Calculated properties

1. La3ZnCdSn2 (space group Imm2): DFT (PBEsol) (remark: doubtful: the cell and its end members may not have kept one structure) E_mix (ref. La3Zn2Sn2 and La3Cd2Sn2, both Immm) 2.919 meV atom⁻¹